First-principles data

Crystal; Method; Remark; Harmonic free energy of adsorption at 10 Pa (200 °C) [eV]; Harmonic free energy of adsorption at 10 Pa (300 °C) [eV]; Harmonic free energy of adsorption at 10 Pa (400 °C) [eV]
MoOBr/Mo(110); r2SCAN+rVV10//rev-vdW-DF2; the same calculation in rev-vdW-DF2 missed its lab check on binding energies; -4.62; -4.32; -4.03
SiBr3I adsorbed on Mo/Si-terminated tetragonal MoSi2(110); r2SCAN+rVV10//rev-vdW-DF2; the same calculation in rev-vdW-DF2 missed its lab check on binding energies; -1.27; -1.01; -0.75